CaHe₂SnF₆ in Fm3̄m, No. 225 was studied in MS2 (remark: doubtful: it includes the strain energy of another functional's geometry), where its ΔHf equals -2.41 eV atom⁻¹.

Within r2SCAN meta-GGA, copper aluminum silicide (CuAl₆Si₂) in P6̄2m, No. 189 is found to have a ΔHf of 0.05 eV atom⁻¹.